DFT results

| formula | system | method | remark | Mo character of the CBM [%] | CBM exchange splitting ΔEex (minority − majority) [eV] |
|---|---|---|---|---|---|
| MgZnO2 (Pmc21) with Mo on 3.12% of the Mg sites (6.6×10²⁰ cm⁻³) | ordered alloy, periodic array of neutral dopants, at the undoped r2SCAN lattice, site symmetry 1, no spin-orbit coupling | r2SCAN meta-GGA | not checked against measurements; another form is close in energy, and other methods may prefer it | 18 | 0.131 |